First-principles data

When the lithium thallium zinc sulfide LiTlZn2S4 (I-4) (start: r²SCAN) is calculated with GW (G0W0@r2SCAN), the calculated Eg is 2.54 eV.
We ran r2SCAN+rVV10 on vanadium(III) iodide (P63/mcm) and found that its calculated Eg is 0.00 eV. Experiment gives VI3 (phase not stated) a band gap of 0.6 eV (bulk).